First-principles data

When La on the Al site neighboring the O vacancy in alpha-aluminium oxide (overall spin moment 0 μB when the defect charge is 0, 1 μB when it is -1) is calculated with r2SCAN (remark: this method missed its lab check), the ε(0/1-) − Ev is 6.10 eV and the Ec − ε(0/1-) is 1.05 eV.
We ran DD-r2SCAN on Mn on Ga's site next to O on N's site in wurtzite GaN in P63mc (in its lowest form at each charge) (remark: not checked against measurements) and found that its ε(1+/0) − Ev is 1.26 eV, its pressure derivative of the (+1/0) level position above the valence-band maximum is 13 meV/GPa and its pressure dependence of the (+1/0) level depth below EC, d(EC − ET)/dP is 25 meV/GPa.
We ran DD-r2SCAN on Al on Hf's site next to Sn on Hf's site in monoclinic HfO2 in P21/c (in its lowest form at each charge) (remark: not checked against measurements) and found that its ε(1-/3-) − Ev is 5.14 eV, its pressure derivative of the (-1/-3) level position above the valence-band maximum is 55 meV/GPa and its pressure dependence of the (-1/-3) level depth below EC, d(EC − ET)/dP is -47 meV/GPa.
We ran r2SCAN with HSE06 band edges on Ba on Nb's site in ferroelectric LiNbO3 in R3c (remark: the host's gap is unsure; the carriers probably lie mostly on the host's atoms) and found that its ε(3+/1+) − Ev is 1.56 eV, its Ec − ε(3+/1+) is 3.47 eV, its ε(1+/1-) − Ev is 1.82 eV, its Ec − ε(1+/1-) is 3.21 eV, its ε(1-/3-) − Ev is 2.11 eV and its Ec − ε(1-/3-) is 2.92 eV.
When Bi on the Mg site in tetragonal magnesium difluoride is calculated with G₀W₀@r2SCAN + r2SCAN relaxation energies (remark: spin-orbit coupling matters here, and is left out; the host's gap may be too narrow; not converged with the cell's size; not checked against measurements), the ε(1+/0) − Ev is 8.59 eV, the ε(0/1-) − Ev is 10.05 eV and the ε(1-/2-) − Ev is 10.65 eV.
When the W interstitial in silicon carbodiimide nitride in Aea2, no. 41 is calculated with r2SCAN with HSE06 band edges (remark: a lower state may be missing; spin-orbit coupling matters here, and is left out; less sure for a partly filled d or f shell; an unsure finite-size correction; the host's gap may be too narrow), the ε(2+/1+) − Ev is 1.10 eV and the Ec − ε(2+/1+) is 4.67 eV.
When P on the O site in quartz (silicon dioxide) in P3221, no. 154 is calculated with DD-RSH-CAM (remark: the carriers may be the host's own; a charge may not be stable; the host's gap may be too wide; this method missed its lab check), the ε(4+/3+) − Ev is 2.69 eV and the Ec − ε(4+/3+) is 8.28 eV.
We ran r2SCAN with HSE06 band edges on Rh on the Zr site in ordered Hf0.5Zr0.5O2 in P21, no. 4 (atomically ordered alloy) (remark: less sure for a partly filled d or f shell; the host's gap may be too narrow) and found that its ε(2+/1+) − Ev is 0.80 eV, its Ec − ε(2+/1+) is 4.91 eV, its ε(1+/0) − Ev is 1.34 eV, its Ec − ε(1+/0) is 4.37 eV, its ε(0/1-) − Ev is 2.08 eV and its Ec − ε(0/1-) is 3.63 eV.
When an isolated Cl adatom on a freestanding 2H-phase MoS2 monolayer biaxially stretched by 4% is calculated with HSE06 (remark: a charge is only barely stable; such values missed their lab check), the ε(0/1-) − Ev is 1.22 eV, the Ec − ε(0/1-) is 0.07 eV and the ε(0/-1) − E_vac is -4.93 eV.
We ran DD-RSH-CAM on K on the Sb site in stibnite antimony(III) sulfide in Pnma, no. 62 (4c site, 6-fold coordinated by sulfur, average site–S distance 2.84 Å) and found that its ε(0/2-) − Ev is 0.56 eV and its Ec − ε(0/2-) is 1.25 eV.
When the Pt interstitial in cubic scandium(III) oxide is calculated with HSE06 (remark: a lower state may be missing; spin-orbit coupling matters here, and is left out; less sure for a partly filled d or f shell; the host's gap may be too narrow; this method missed its lab check), the ε(4+/2+) − Ev is 1.83 eV, the Ec − ε(4+/2+) is 3.88 eV, the ε(2+/0) − Ev is 2.72 eV and the Ec − ε(2+/0) is 2.99 eV.
We ran r2SCAN with HSE06 band edges on Sb on Al's site in MgAl2O4 spinel in Fd-3m (remark: the host's gap may be too narrow) and found that its ε(0/2-) − Ev is 6.23 eV and its Ec − ε(0/2-) is 0.95 eV.
When Br on the O site in ordered Mg0.5Zn0.5O in Pmc21, no. 26 (chemically ordered alloy, host site 2a with 2 Mg/2 Zn coordination, d_avg = 1.98 Å) is calculated with DD-RSH-CAM + a hydrogenic model with r2SCAN's band mass (remark: the host's gap may be too wide; this method missed its lab check), the ε(1+/0) − Ev is 5.65 eV and the Ec − ε(1+/0) is 0.08 eV.
We ran rev-vdW-DF2 on zinc substituting for boron next to an adsorbed hydrogen atom in suspended monolayer h-BN (remark: such values missed their lab check) and found that its ε(0/1-) − Ev is 3.35 eV, its ε(0/-1) − E_vac is -2.63 eV, its ε(1-/2-) − Ev is 5.18 eV and its ε(-1/-2) − E_vac is -0.79 eV.
When Zr at a substitutional site in carbon in Fd-3m, no. 227 (overall spin moment 0 μB when the defect charge is 0, 1 μB when it is -1) is calculated with r2SCAN (remark: this method missed its lab check), the ε(0/1-) − Ev is 4.23 eV and the Ec − ε(0/1-) is 0.13 eV.
When a Ga-on-Zn antisite defect neighboring a Zn-on-Ga antisite defect in indium gallium zinc oxide in P2/m, no. 10 (ordered cations, spin moment of 1 μB in the +1 charge state and 0 μB in the 0 charge state, with the 0 state in a metastable geometry) is calculated with HISS (remark: this method missed its lab check), the ε(1+/0) − Ev is 0.78 eV and the Ec − ε(1+/0) is 3.26 eV.
We ran r2SCAN+rVV10 on r2SCAN geometries on an extra Mo atom in low-density amorphous SiO2 (ensemble mean over amorphous models, lowest-energy site in each) (remark: not checked against measurements; the glass is a bond-switching model) and found that its ε(2+/1+) − Ev is 2.36 eV and its ε(1+/0) − Ev is 3.59 eV.
We ran HSE06 on Br on the O site in Y3Al5O12 garnet (remark: an unsure finite-size correction; a lower state may be missing; the carriers may be the host's own; a charge may not be stable; the host's gap may be too narrow; this method missed its lab check) and found that its ε(5+/3+) − Ev is 0.36 eV and its Ec − ε(5+/3+) is 5.93 eV.
When Ge at a substitutional site neighboring N at a substitutional site in diamond cubic elemental silicon (overall spin moment 0 μB when the defect charge is +1, 1 μB when it is 0) is calculated with HISS (remark: this method missed its lab check), the ε(1+/0) − Ev is 0.40 eV and the Ec − ε(1+/0) is 1.03 eV.
When Rh on the Ga site in cubic gallium(III) arsenide (ground-state configuration in each charge state) is calculated with HSE06 (remark: the spin is unsure), the ε(0/1-) − Ev is 0.64 eV, the pressure derivative of the (0/-1) level position above the valence-band maximum is 14 meV/GPa and the pressure dependence of the (0/-1) level depth below EC, d(EC − ET)/dP is 103 meV/GPa.
We ran r2SCAN on P on Al's site in wurtzite AlN in P63mc (net spin 1 μB at charge +1 and 0 μB at charge 0, in a metastable form at charge +1) (remark: one charge is never the lowest (negative U); this method missed its lab check) and found that its ε(1+/0) − Ev is 2.69 eV and its Ec − ε(1+/0) is 2.21 eV.
When free-standing 1T-ZrSe2 ML with CH in place of one Se atom is calculated with dielectric-dependent range-separated hybrid r2SCAN (remark: such values missed their lab check), the ε(1+/1-) − Ev is 0.47 eV, the Ec − ε(1+/1-) is 1.35 eV and the ε(+1/-1) − E_vac is -6.03 eV.
When As on the O site in rhombohedral yttrium oxide fluoride is calculated with r2SCAN with HSE06 band edges (remark: an unsure finite-size correction; the host's gap may be too narrow; this method missed its lab check), the ε(5+/3+) − Ev is 2.56 eV and the Ec − ε(5+/3+) is 4.08 eV.
When Os on the Sn site in rutile stannic oxide in P42/mnm, no. 136 (overall spin moment 3 μB when the defect charge is +1, 2 μB when it is 0) is calculated with r2SCAN (remark: this method missed its lab check), the ε(1+/0) − Ev is 1.45 eV and the Ec − ε(1+/0) is 0.33 eV.
When C on the O site in monoclinic zirconium oxide (O site surrounded by 3 Zr atoms averaging 2.09 Å away, m_tot(q = +5) = 1 μB, m_tot(q = +4) = 0 μB, q = +5 not in its ground-state configuration) is calculated with DD-r2SCAN (remark: it has rearranged away from the named sites; one charge is never the lowest (negative U)), the ε(5+/4+) − Ev is 1.74 eV and the Ec − ε(5+/4+) is 4.27 eV.
When the O interstitial in ordered Mg0.75Cd0.25Te in P-43m, no. 215 (atomically ordered alloy) is calculated with G₀W₀@r2SCAN + r2SCAN+rVV10 relaxation energies (remark: a lower state may be missing; spin-orbit coupling matters here, and is left out; the host's gap may be too narrow; not converged with the cell's size; not checked against measurements), the ε(1+/0) − Ev is 0.31 eV.
We ran HSE06 on Ga on the La site in hexagonal lanthanum(III) oxide (remark: r2SCAN misplaces the host's 4f levels; the host's gap may be too narrow) and found that its ε(0/2-) − Ev is 4.04 eV and its Ec − ε(0/2-) is 1.19 eV.
When the B interstitial in Bi3SbTe6 in R-3m, no. 166 (atomically ordered alloy) is calculated with HSE06 + a hydrogenic model with r2SCAN's band mass (remark: a lower state may be missing; spin-orbit coupling matters here, and is left out; this method missed its lab check), the ε(1+/0) − Ev is 0.72 eV and the Ec − ε(1+/0) is 0.00 eV.
When N on O's site next to S on O's site in wurtzite ZnO in P63mc (in its lowest form at each charge) is calculated with r2SCAN (remark: its two charges lie on unlike sites or axes; one charge would lose its carrier to a band; not checked against measurements), the ε(1+/0) − Ev is -0.20 eV, the pressure derivative of the (+1/0) level position above the valence-band maximum is -15 meV/GPa and the pressure dependence of the (+1/0) level depth below EC, d(EC − ET)/dP is 25 meV/GPa.
We ran HSE06 on Pb on the Zn site in ordered Mg0.125Zn0.875Se in F-43m, no. 216 (ordered alloy, Wyckoff position 4b, coordinated by 4 Se at an average distance of 2.47 Å) (remark: spin-orbit coupling matters here, and is left out; the host's gap may be too narrow) and found that its ε(2+/1+) − Ev is 0.42 eV, its Ec − ε(2+/1+) is 2.07 eV, its ε(1+/0) − Ev is 1.00 eV and its Ec − ε(1+/0) is 1.49 eV.
When an extra Fe atom in organosilicate glass (SiCOH) with CH2 as a quarter of its bridges (ensemble mean over amorphous models, lowest-energy site in each) is calculated with r2SCAN+rVV10 on r2SCAN geometries (remark: not checked against measurements; the glass is a bond-switching model), the ε(2+/1+) − Ev is 1.36 eV, the ε(1+/0) − Ev is 2.55 eV and the ε(0/1-) − Ev is 4.20 eV.
When interstitial Au in Zn2SnO4 in P4122 is calculated with r2SCAN with HSE06 band edges (remark: a lower state may be missing; the guest may have taken a host atom's site; spin-orbit coupling matters here, and is left out; less sure for a partly filled d or f shell; an unsure finite-size correction; the host's gap may be too narrow), the ε(4+/3+) − Ev is 0.89 eV, the Ec − ε(4+/3+) is 2.38 eV, the ε(3+/1+) − Ev is 0.97 eV and the Ec − ε(3+/1+) is 2.30 eV.